r2SCAN meta-GGA predicts that Al3Hf3C in Fd-3m has a bulk modulus of 144 GPa.
r2SCAN+rVV10 gives SnIn4Mg4Te12 in C2 a shear modulus of 13 GPa and a Young's modulus of 34 GPa.
r2SCAN+rVV10 gives LaKTe2 in R-3m a formation energy of -1.7 eV per atom.
r2SCAN meta-GGA predicts that ScHf2ZrC2N2 in R3m has a volume of 12 Å³ per atom.